Within HSE, Li2Ag2MgF6 (C2/m) is found to have a calculated energy band gap of 4.14 eV. Within r2SCAN+rVV10, ZnAgRbSe2 (Cmme, #67) is found to have a Se 4p orbital occupancy per atom of 5.1 and a mean energy of the filled selenium 4p states measured from the valence band edge of -2.30 eV. MoOF (P3m1, #156) was studied in r2SCAN+U+rVV10, where its electron density-of-states effective mass equals 11 mₑ, its electron effective density of states (Nc) at room temperature equals 9.2e+20 cm^-3, its energy separation to the next conduction band of the same spin equals 0.34 eV, its hole mass equals 9.1 mₑ, its valence-band density-of-states effective mass equals 18 mₑ and its valence band effective density of states Nv at room temperature equals 1.9e+21 cm^-3. Co3Cu2O8 (P-1, #2) was studied in r2SCAN+U, where its nearest-neighbour Co–O distance equals 1.82 Å and its nearest-neighbour Cu–O distance equals 1.90 Å. Pd3BaSi2 (C2/m, #12) was studied in r²SCAN, where its L* equals 79, its CIELAB a* equals 1, its b* value equals 11 and its C*ab equals 11. Within r²SCAN, Ca3Ga2Sn2 (C2/m) is found to have a calcium 3d density of states at the Fermi energy per eV per calcium atom of 0.26, a gallium 4s density of states at the Fermi energy per eV per gallium atom of 0.016, a gallium 4p density of states at the Fermi energy per eV per gallium atom of 0.29, a tin 5s density of states at the Fermi energy per eV per tin atom of 0.020 and a tin 5p density of states at the Fermi energy per eV per tin atom of 0.29. Within r2SCAN+rVV10, rock-salt PuSb is found to have an interband ε2 at 3 eV of 9.0 and an interband ε2 at 5 eV of 10. Within r2SCAN+U, NbFeLaBaO6 (I-4, #82) is found to have a calculated energy band gap of 1.96 eV. C15H20Cl2SiZr (P-1, #2) was studied in r2SCAN+rVV10, where its convex hull distance ΔE_hull equals 93 meV per atom, its E_coh per atom equals 4.77 eV/atom and its density ρ equals 1.60 g/cm3. Within r2SCAN+rVV10, Ba2GeAs2 (P21/c, #14) is found to have an energy offset between the first and second valence bands of 0.12 eV. Cu3O5B (P21/c, #14) was studied in HSE, where its magnitude of the largest Cu magnetic moment within atomic spheres equals 0.78 Bohr magnetons and its magnitude of the largest O magnetic moment within atomic spheres equals 0.20 Bohr magnetons. Sr2Pd3AgSn4 (P-4m2) was studied in r²SCAN, where its C_abs/V of a small sphere in water (400–700 nm) equals 38 μm²/μm³ and its C_abs/V of a small sphere in water (700–1350 nm) equals 4.7 μm²/μm³. Within r²SCAN, Ba2Pt4AgGa3 (P-4m2) is found to have a Ga 4s orbital occupancy per atom of 1.4, a centre of gravity of the occupied Ga 4s states with respect to the Fermi energy of -6.55 eV, a Ga 4p orbital occupancy per atom of 2.3 and a centre of gravity of the occupied Ga 4p states with respect to the Fermi energy of -3.30 eV. Within r²SCAN, Ca5SrBa3 (P63/mcm, #193) is found to have a Ba 5p orbital occupancy per atom of 6.0 and a centre of gravity of the occupied Ba 5p states with respect to the Fermi energy of -14.47 eV. Ni2Mg3Sc2 (Cmmm, #65) was studied in r²SCAN, where its reflectivity (450 nm) equals 61 %, its reflectivity (550 nm) equals 64 %, its reflectivity (633 nm) equals 64 % and its reflectivity (650 nm) equals 64 %. Within r2SCAN+rVV10, Bi (Cmmm) is found to have an elastic stiffness constant C11 of 78.7 GPa, an elastic stiffness constant C12 of 64.3 GPa, an elastic stiffness constant C13 of 6.3 GPa, an elastic stiffness constant C22 of 80.1 GPa, an elastic stiffness constant C23 of 3.4 GPa and an elastic stiffness constant C33 of 73.7 GPa. Within r2SCAN+rVV10, TlCs2Br5 (Pnma, #62) is found to have a hole effective mass along [010] of 0.59 mₑ. Within r2SCAN+rVV10, Ra2N2I (C2/c, #15) is found to have a dNN(N–N) of 1.30 Å, a nearest-neighbour Ra–N distance of 2.64 Å and a nearest-neighbour Ra–I distance of 3.67 Å. Within r²SCAN, AuRuV (P4/nmm, #129) (remark: metallic, and in good metals electrons carry most of the heat) is found to have a K/μ of 2.85, a longitudinal sound velocity of 4.70 km/s, a shear sound velocity of 2.30 km/s, an average elastic wave velocity vm of 2.58 km/s, a Debye temperature (ΘD) of 313 K and a κ_min of 0.86 W/m·K. HfRuZn4 (F-43m) was studied in r2SCAN + SOC, where its VB spin splitting equals 56 meV and its conduction-band spin splitting equals 110 meV. Within r²SCAN, RhPbIO6 (P312, #149) is found to have a nearest-neighbour I–O distance of 1.92 Å, a nearest-neighbour Rh–O distance of 2.03 Å and a nearest-neighbour Pb–O distance of 2.53 Å. Within r2SCAN + SOC, C17H14FIO2S (P-1, #2) is found to have a VB spin splitting of 0.00 meV, a spin-splitting coefficient αVB of 0.00 eV Å, a conduction-band spin splitting of 0.00 meV and a SOC-induced spin-splitting parameter α (conduction band) of 0.00 eV Å. Within r²SCAN, Pt5Ta (C2/m, #12) is found to have a DOS at EF with SOC of 0.48 per eV per atom and a cohesive energy Ec including the spin-orbit interaction of 6.09 eV/atom. AmBaO3 (C2/c, #15) was studied in r²SCAN, where its c-axis hole mass mh,c equals 1.9 mₑ and its hole effective mass along [010] equals 4.1 mₑ.